Calculated properties

DFT-r2SCAN predicts that Zr<sub>4</sub>MoC<sub>5</sub> (R-3m, rhombohedral) has a total magnetic moment per atom of 0.00 μB per atom. DFT-r2SCAN predicts that TaW<sub>7</sub> (Im-3m, cubic) has a total magnetic moment per atom of 0.00 μB per atom. r²SCAN+rVV10 gives AgInW<sub>2</sub>O<sub>8</sub> (P2/c, monoclinic) a total magnetic moment per atom of 0.00 μB per atom. r²SCAN+rVV10 predicts that TcIn<sub>32</sub>As<sub>7</sub>P<sub>24</sub> (P1, triclinic) (remark: the magnetic order is undecided) has a total magnetic moment per atom of 0.00 μB per atom.